Computed values

[HSE06 on r2SCAN geometries] a-InGaZnO₄ model prepared by cooling at 270 K/ps, O atom (bonded to 2 In and 2 Zn; 3.70 Å from the defect) at interstitial H (charge +1; as a hydroxyl; nearest metals Ga at 2.5 Å, In at 2.7 Å, Zn at 3.0 Å, In at 3.2 Å and Ga at 3.6 Å) (remark: such values missed their lab check; a learned potential made the glass): quadrupole coupling C_Q of ¹⁷O = -1.81 MHz